## fluorite-type PtSn₂, substitutional Cr on the Pt site, on 1 of 8 sublattice sites
DFT (LDA) results
substitution energy: 2.19 eV

## alpha-cristobalite GeO₂, substitutional Ti on the Ge site, on 1 of 8 sublattice sites
DFT-PBEsol results
substitution energy: -3.92 eV

## MgAl2 (Fddd), Ge substituting for Al (next to 8 Al and 4 Mg), 1 in 16
SG4 results
remark: doubtful: it includes the strain energy of another functional's geometry
substitution energy: -0.09 eV

## SnGe (No. 8), substitutional As on the Ge site (next to 2 Ge and 2 Sn), on 1 of 18 sublattice sites
r2SCAN+SOC results
remark: doubtful: it includes the strain energy of another functional's geometry
substitution energy: 0.20 eV

## Ca₃PtZn₃ (No. 2), substitutional Fe on the Pt site, on 1 of 4 sublattice sites
DFT-r2SCAN results
substitution energy: 3.19 eV

## BaSr₃O₄ (No. 221), substitutional S on the O site (next to 6 Sr), on 1 of 16 sublattice sites
MACE-MPA-0+D3(BJ) (machine-learned potential) results
substitution energy: 1.84 eV

## La₃Ru (No. 62), substitutional Au on the Ru site, on 1 of 8 sublattice sites
DFT-r2SCAN results
substitution energy: -0.83 eV

## Sc₅AgSe₈ (No. 119), substitutional Lu on the Sc site (4-fold site), on 1 of 10 sublattice sites
DFT-PBEsol results
substitution energy: -0.15 eV

## TiVS₃ (No. 11), substitutional Se on the S site (4-fold site), on 1 of 18 sublattice sites
PET-OMat-S (machine-learned potential) results
substitution energy: 0.51 eV

## La₈As₃Se₅ (No. 166), substitutional Te on the Se site (site 1 of 3), on 1 of 10 sublattice sites
DFT-r2SCAN results
substitution energy: 1.04 eV

## D022 TaAl3 (I4/mmm), Be substituting for Al (site 1 of 2), 1 in 27
DFT-PBEsol results
substitution energy: 0.50 eV

## BaZn₂GeSi (No. 107), substitutional La on the Ba site, on 1 of 5 sublattice sites
DFT-r2SCAN results
substitution energy: -0.26 eV

## In2Al3P2As3 (Cm), Hg substituting for Al (next to 1 As and 3 P), 1 in 15
PBEsol+D3(BJ) results
remark: doubtful: it includes the strain energy of another functional's geometry
substitution energy: 1.86 eV

## H₆AlO₄I (No. 15), substitutional Se on the I site, on 1 of 4 sublattice sites
PET-OMat-S (machine-learned potential) results
substitution energy: 1.97 eV

## Ba3Au8Sn3 (P-1), Al substituting for Sn (5-fold site), 1 in 6
DFT-HSE06 results
substitution energy: -0.14 eV

## ScZr4TiSi4 (P4/m), Ge substituting for Si, 1 in 16
PET-OMat-S (machine-learned potential) results
substitution energy: 0.16 eV